crystal	symmetry	system	functional	remark	net magnetic moment μ [μB/atom]
ScCr2Te4	C2/m	(001) surface, 12.2 Å film	GGA-PBEsol	-	1.0
MnFePd2PtNi3	Pmmm	-	SOGGA11	-	1.2
CoPt₃	-	(111)-cut slab, around 11 angstroms thick, outermost cobalt swapped out for zinc	HSE03	-	0.5
TiFe2In	P4/mmm	-	r2SCAN+SOC	doubtful	0.8